Computed values

| compound | symmetry | system | method | remark | isotropic ⁹¹Zr hyperfine coupling a [MHz] |
|---|---|---|---|---|---|
| monoclinic ZrO2 | P2_1/c, monoclinic | pair made of a F-on-O substitution and a Ga-on-Zr substitution, charge +1, spin 1/2, on the O site with 3 Zr at a mean 2.09 Å, about C1 symmetry, nucleus: Zr with 7 O at 2.04 to 2.33 Å, 2.33 Å from the atom with the most spin | hybrid DFT (HSE06) | a lower, rearranged state exists; the isotropic part is numerically unsure by about 3 MHz; the isotropic part lacks core polarization | 7.30 |